First-principles data

We ran RPBE ΔSCF on r2SCAN+rVV10 geometries on a surface Ru atom (bonded to 9 Ru, and to N of the adsorbate; 0.1 Å above the adsorbate-free surface's top heavy atom; one of 2 alike) beside intact adsorbed Zr(NMe2)4 on adsorbate-free Ru(0001) (adsorbed at an areal density of 0.99/nm²) (remark: its lab check passed, but had no case like this) and found that its Ru 3d5/2 core-level binding energy relative to EF (calibrated against one experimental peak) is 279.79 eV and its ΔEB(Ru 3d5/2) relative to the substrate line is -0.20 eV. When a surface Ru atom (bonded to 6 Al and 4 Ru, and to O of the adsorbate; level with the adsorbate-free surface's top heavy atom; one of 2 alike) beside adsorbed atomic O on clean RuAl(110) surface (adsorbed at an areal density of 1.00/nm²) is calculated with RPBE ΔSCF on r2SCAN+rVV10 geometries (remark: its lab check passed, but had no case like this; its calibration, in a metal, may not carry over), the Ru 3d5/2 core-level binding energy relative to EF (calibrated against one experimental peak) is 279.05 eV.